{"compound": "amorphous 3:1:1 indium-gallium-zinc oxide", "system": "O atom (neighbours Zn at 1.94 Å (which has 4 O), In at 2.07 Å (6 O), In at 2.14 Å (5 O)), defect-free, quenched sample 1, 1 eV broadening, energy scale calibrated to ZnO's measured peak", "method": "r2SCAN with half a core hole", "remark": "not checked against measurements; a learned potential made the glass", "peak cross-section of the O K-edge absorption (1st of 3 peaks) [Mb]": 1.21, "peak cross-section of the O K-edge absorption (2nd of 3 peaks) [Mb]": 0.85, "peak cross-section of the O K-edge absorption (3rd of 3 peaks) [Mb]": 0.64}
{"compound": "isolated neutral B–Mo atom pair", "system": "lowest electronic state found, relative to the separate atoms", "method": "scalar-relativistic PBE0", "remark": "not checked against measurements", "interaction energy (0.9 Å apart) [eV]": 56.50, "interaction energy (1 Å apart) [eV]": 32.77, "interaction energy (1.1 Å apart) [eV]": 18.72, "interaction energy (1.2 Å apart) [eV]": 10.36, "interaction energy (1.3 Å apart) [eV]": 4.858, "interaction energy (1.4 Å apart) [eV]": 1.574}
{"compound": "transition state of the gas-phase ligand metathesis of WF6 with SiCl4 yielding WClF5 and SiCl3F", "system": "singlet path", "method": "ωB97X-D3(BJ)", "magnitude of the imaginary frequency [cm-1]": 76, "total Hirshfeld charge on the first reactant's atoms [e]": 0.02}
{"compound": "amorphous SiO2 with 4.1×10¹⁴ OH/cm²", "system": "reaction [C2H3O2]* + MoOF4 → F* + [C2H3O2]MoOF3 at a full inhibitor layer of acetic acid (bound by AcOH + OH* → C2H3O2* + H2O; 3.4 per nm²), less one molecule per cell,, 1.45 nm² cell", "method": "optB88-vdW//r2SCAN+rVV10", "remark": "not checked against measurements; one patch of a glass that a learned potential made; the slab has a lower form", "reaction energy (from the separated reactants to the adsorbed products) [eV]": -1.13, "reaction energy (from the separated reactants to the separated products) [eV]": -0.10}
{"compound": "gaseous MoCp(NH2)2", "system": "name: diamido(cyclopentadienyl)molybdenum", "method": "ωB97M-V without VV10//ωB97X-D3(BJ)", "remark": "a ground state's spin is unsure", "dipole moment [D]": 1.42}
{"compound": "beta-Si3N4", "space_group": "P6_3/m, hexagonal", "system": "Rh(Si), net spin 0 μB at charge -3 and 1 μB at charge -4", "method": "HISS", "remark": "one charge is never the lowest (negative U); the spin is unsure; an unsure charge correction; such values missed their lab check", "vertical emission energy if radiative (electron capture at charge -3) [eV]": 0.34, "vertical photoionization energy (electron release from charge -4) [eV]": 2.42, "vertical emission energy if radiative (hole capture at charge -4) [eV]": 4.20, "vertical photoionization energy (hole release from charge -3) [eV]": 6.29}
{"compound": "amorphous 1:3:2 indium-gallium-zinc oxide", "system": "O atom (of a hydroxyl; neighbours Ga at 1.89 Å (which has 4 O), Zn at 2.10 Å (4 O); H at 0.970 Å; 0.97 Å from the defect) at interstitial H (charge +1; as a hydroxyl; nearest metals Ga at 2.3 Å, Zn at 2.4 Å, Ga at 3.3 Å, Zn at 3.3 Å and Zn at 3.4 Å)", "method": "HSE06 on r2SCAN geometries", "remark": "such values missed their lab check; a learned potential made the glass; the sign means little, as η is near 1", "quadrupole coupling C_Q of ¹⁷O [MHz]": 7.00, "field-gradient asymmetry η": 0.93}
{"compound": "O-deficient, Ga-doped monoclinic ZrO2 (P21/c), 6.25% of cation sites holding Ga and 1.56% of O sites empty for charge neutrality", "system": "clamped to the polar phase's (001) plane at 0% biaxial strain, in its own lowest orientation, one quasi-random Zr30Ga2O63 cell", "method": "DFT-LDA", "remark": "not checked against measurements", "mean static permittivity (at fixed strain)": 19.4, "static permittivity normal to the film (at fixed strain, with its long axis along the film's normal and its twofold axis in the film's plane)": 16.5, "mean optical permittivity": 5.25, "lowest principal static permittivity (at fixed strain)": 16.2, "middle principal static permittivity (at fixed strain)": 20.7, "highest principal static permittivity (at fixed strain)": 21.4}
{"compound": "gaseous Ge(OH)(Me-amd)", "system": "name: (N,N'-dimethylacetamidinato)(hydroxo)germanium", "method": "binary-encounter-Bethe (BEB) theory on Hartree-Fock orbitals with an ωB97M-V threshold", "remark": "not checked against measurements", "total electron-impact ionization cross section at 70 eV [Å²]": 18.6, "total electron-impact ionization cross section at 100 eV [Å²]": 18.3, "total electron-impact ionization cross section at 200 eV [Å²]": 14.6, "total electron-impact ionization cross section at 500 eV [Å²]": 8.66, "total electron-impact ionization cross section at 1000 eV [Å²]": 5.27}
{"compound": "MoBr4(g) + 4 SiH3N(CH3)2(g) → MoSi2(s) + 4 CH3NCH2(g) + 2 SiBr2(g) + 8 H2(g)", "method": "optB88-vdW//rev-vdW-DF2", "remark": "this method missed its lab check, putting depositions too far uphill", "electronic reaction energy [eV]": 5.14, "reaction free energy with each gas at 1 bar (200 °C) [eV]": -1.19, "reaction free energy with each gas at 1 bar (300 °C) [eV]": -2.30, "reaction free energy with each gas at 1 bar (400 °C) [eV]": -3.41}
{"compound": "rock-salt MgO", "system": "B(Mg), charge +1, atom: O with 5 Mg at 2.00 to 2.06 Å, 2.9 Å from the defect", "method": "HSE06 ΔSCF on r2SCAN geometries", "remark": "such values missed their lab check", "core-level O 1s binding-energy shift (relative to the perfect crystal) [eV]": -0.39}
{"compound": "bare Rh(111)", "system": "reacted GeH4 (split into GeH (on Rh) and 3 × H (on Rh)), coverage 1.01 per nm²", "method": "r2SCAN on r2SCAN+rVV10 geometries", "remark": "other products may be lower", "work function with the adsorbate [eV]": 4.89}
{"compound": "alpha-GaN", "system": "P(N), charge 0, atom: P with 4 Ga at 2.20 to 2.21 Å, part of the defect", "method": "r2SCAN ΔSCF", "remark": "such values missed their lab check, which had only other elements", "core-level P 2p binding-energy shift (relative to P on Ga's site at charge +2) [eV]": -6.15, "initial-state part of the P 2p shift (relative to P on Ga's site at charge +2) [eV]": -5.71, "final-state (screening) part of the P 2p shift (relative to P on Ga's site at charge +2) [eV]": -0.44}
{"compound": "Bi on S's site in free-standing monolayer 2H-MoS2", "method": "r2SCAN+rVV10 with spin–orbit coupling", "remark": "such values missed their lab check", "transition level above valence band (+1/0) [eV]": -0.06, "transition level below conduction band (+1/0) [eV]": 1.79, "transition level relative to the vacuum level (+1/0) [eV]": -6.18, "transition level above valence band (0/-1) [eV]": 0.94, "transition level below conduction band (0/-1) [eV]": 0.79, "transition level relative to the vacuum level (0/-1) [eV]": -5.19}
{"compound": "Lu3Ni6Si2", "space_group": "Im-3m, cubic", "system": "r2SCAN structure", "method": "r2SCAN with spin–orbit coupling", "product ρλ of resistivity and mean free path (constant mean free path) [×10⁻¹⁶ Ω m²]": 54.9}
{"compound": "otherwise Br-terminated Si(001)-(2×1)", "system": "reaction SiHCl3(g) → SiHCl2* + Cl* (dissociative adsorption) at the two atoms of one dimer (bare Si and bare Si), 2.36 nm² cell", "method": "transition-state theory on HSE06-D3(BJ)//r2SCAN+rVV10", "remark": "r2SCAN+rVV10 missed its lab check on barriers", "log10 of the rate constant of crossing the barrier in s⁻¹ (from the adsorbed state, 800 °C)": 10.8, "log10 of the rate constant of crossing the barrier in s⁻¹ (from the adsorbed state, 1000 °C)": 11.0}
{"compound": "Pt(111) surface", "space_group": "Fm-3m, cubic", "system": "unreconstructed", "method": "r2SCAN+rVV10 on rescaled PBEsol geometries", "remark": "not checked against measurements", "work function [eV]": 5.83, "measured": "work function = 5.7 eV (single crystal, (111) face, photoemission)"}
{"compound": "O-deficient, Lu-doped monoclinic ZrO2 (P21/c), 18.8% of cation sites holding Lu and 4.69% of O sites empty for charge neutrality", "system": "stress-free, one quasi-random Zr26Lu6O61 cell", "method": "r2SCAN+rVV10", "remark": "the monoclinic phase is strongly distorted", "mean Bader charge of Lu [e]": 2.21, "mean Bader charge of Zr [e]": 2.67, "mean Bader charge of O [e]": -1.36}
{"compound": "amorphous In-Ga oxide (In:Ga = 1:1)", "system": "O atom (bonded to 2 In and 1 Ga; to 3 In and 1 Ga without the defect; 1.78 Å from the defect) at interstitial H (charge +1; as a hydroxyl; nearest metals In at 2.7 Å, In at 2.7 Å, In at 2.7 Å, Ga at 3.0 Å and In at 3.3 Å)", "method": "r²SCAN", "remark": "such values missed their lab check; a learned potential made the glass", "quadrupole coupling C_Q of ¹⁷O [MHz]": 3.70, "field-gradient asymmetry η": 0.34}
{"compound": "amorphous In-Ga-Zn oxide (In:Ga:Zn = 5:1:6)", "system": "O atom (bonded to 3 In and 1 Zn; 3.33 Å from the defect) at an O vacancy (charge 0; the missing O was bonded to 1 In, 1 Ga and 1 Zn; nearest metals Zn at 1.5 Å, Ga at 1.7 Å, In at 2.7 Å, Zn at 3.2 Å and Zn at 3.4 Å)", "method": "r²SCAN", "remark": "such values missed their lab check; a learned potential made the glass; it may ionize in a larger cell", "quadrupole coupling C_Q of ¹⁷O [MHz]": 1.97, "field-gradient asymmetry η": 0.86}
{"compound": "aqueous conversion of [WO2(C3H2O4)(OH)(H2O)]⁻ (distorted octahedral, singlet, ligand bound by 2 carboxyl O) to [WO2(C3H3O4)(OH)2(H2O)]⁻ (octahedral, singlet, ligand bound by 1 carboxyl O, protonated at carboxyl O)", "system": "balanced by liquid water; ligand, in any protonation state: malonate", "method": "ωB97M-V/SMD//B3LYP-D4 with no outer waters", "remark": "not checked against measurements", "standard Gibbs energy change at 25 °C [kJ/mol]": 16.1}
{"compound": "unsupported 8-cation-layer ZrO2 (100) slab cleaved from the centrosymmetric orthorhombic Pbcn phase", "system": "indexed on a 5.0 × 5.6 × 5.2 Å cell, bare", "method": "PBEsol on r2SCAN+rVV10 geometries", "remark": "not checked against measurements", "energy of the crystal that it was cut from relative to the bulk monoclinic (P21/c) phase [meV per cation]": 159.5}
{"compound": "SrTiO3 (perovskite, 4 f.u.) with 1 Zn-for-Ti and 2 Nb-for-Ti substitutions", "system": "lowest arrangement found, stress-free, space group P1, pseudocubic axes a ≤ b ≤ c", "method": "r2SCAN+rVV10", "remark": "this method missed its lab check; the cell is polar, so this may be a frozen ferroelectric's response; omits the quantum motion that keeps real SrTiO3 non-polar", "soft-mode frequency along a [cm-1]": 39, "soft-mode frequency along b [cm-1]": 56, "soft-mode frequency along c [cm-1]": 187, "soft-mode share of the ionic permittivity along a": 0.20, "soft-mode share of the ionic permittivity along b": 0.16, "soft-mode share of the ionic permittivity along c": 0.32}
{"compound": "the aqueous cleavage of the Si-O bond of Si(OSiH3)2(OH)-OSiH3 (a cluster model of SiO2) by water (helped by acetic acid)", "system": "3 further explicit waters, etchant at 1 mol/L, an alternative to the lowest path found, associative path", "method": "ωB97M-V/SMD//B3LYP-D4", "remark": "this method missed its lab check", "Gibbs energy barrier at 25 °C (largest rise from the reactants or any minimum reached first) [kJ/mol]": 88.1}
{"compound": "rutile TiO2", "space_group": "P4_2/mnm, tetragonal", "system": "Ga(Ti), charge +1, spin 1, about Cs symmetry, nucleus: O with 3 Ti at 1.92 to 2.02 Å, 2.75 Å from the atom with the most spin, mean of 4 alike", "method": "r2SCAN on HSE06 geometries", "quadrupole coupling eQVzz/h of ¹⁷O [MHz]": 1.35, "net spin on the atom (in its Voronoi cell) [electrons]": 0.028}
{"compound": "solid Mo(C10H9)(allyl)(CO)2 (C10H9 has SMILES Cc1cc2cccc[c-]2c1)", "system": "molecular crystal, space group P21/c, 4 formula units per primitive cell", "method": "rev-vdW-DF2", "density [g/cm³]": 1.694, "lattice constant along the unique axis [Å]": 9.190}
{"compound": "the gas-phase dissociation WO(OH) → WO + OH", "method": "B2GP-PLYP-D3(BJ)//ωB97X-D3(BJ)", "remark": "not checked against measurements; a ground state's spin is unsure", "bond dissociation energy at 0 K [eV]": 4.82}
{"compound": "the gas-phase reaction BH3 + NH3 → BH2(NH2) + H2", "method": "transition-state theory on CCSD(T)//PBE0-D3(BJ)", "remark": "not checked against measurements; the barrier from the reactants' complex may be much higher", "log10 of the rate per molecule in s⁻¹ under 100 Pa of the co-reactant (200 °C)": -1.3, "log10 of the rate per molecule in s⁻¹ under 100 Pa of the co-reactant (300 °C)": -0.5, "log10 of the rate per molecule in s⁻¹ under 100 Pa of the co-reactant (400 °C)": 0.0}
{"compound": "gaseous SbOF2", "system": "name: difluorooxoantimony", "method": "ωB97M-V//ωB97X-D3(BJ)", "O 2p share of the extra electron's orbital in the relaxed anion [%]": 74, "Sb 5s share of the extra electron's orbital in the relaxed anion [%]": 9, "Sb 5p share of the extra electron's orbital in the relaxed anion [%]": 7, "F 2p share of the extra electron's orbital in the relaxed anion [%]": 7, "root-mean-square radius of the extra electron's orbital in the relaxed anion [Å]": 1.6}
{"compound": "gallium-doped wurtzite Al0.67Sc0.33N (8.33% of cation sites)", "system": "(0001) film at -3% biaxial strain, one quasi-random Al28Sc16Ga4N48 cell, single domain", "method": "GGA-PBEsol", "remark": "not checked against measurements", "elastic constant C11 [GPa]": 315, "elastic constant C12 [GPa]": 165, "elastic constant C13 [GPa]": 136, "elastic constant C33 [GPa]": 274, "elastic constant C44 [GPa]": 70}
{"compound": "Mo(110) with a terrace F coverage of 0.9 nm⁻²", "system": "etch step *MoF3 + *F → MoF4(g) (the Mo is an adatom, and takes F from the terrace), 1.12 nm² cell", "method": "rev-vdW-DF2//r2SCAN+rVV10", "remark": "not checked against measurements; a structure isn't fully relaxed", "reaction energy (to the adsorbed product in its lowest form found) [eV]": -0.32}
{"compound": "Te_Se in free-standing monolayer 1T-SnSe2", "method": "r2SCAN+rVV10 with spin–orbit coupling", "remark": "one charge is never the lowest in HSE06 (negative U); such values missed their lab check", "transition level above valence band (+2/+1) [eV]": -0.37, "transition level below conduction band (+2/+1) [eV]": 1.44, "transition level relative to the vacuum level (+2/+1) [eV]": -6.66, "transition level above valence band (+1/0) [eV]": -0.16, "transition level below conduction band (+1/0) [eV]": 1.24, "transition level relative to the vacuum level (+1/0) [eV]": -6.46}